Compound & Theory & Remark & E$_{m}$^[11$\bar{4}$] (Pt interstitial/interstitialcy) [eV] \\
\hline
GB diffusion of Pt in fcc Cu, Σ9 (221)[1$\bar{1}$0] symmetric tilt boundary & RPBE & the same calculation in r2SCAN missed its lab check; may depend on the cell's width & 0.84 \\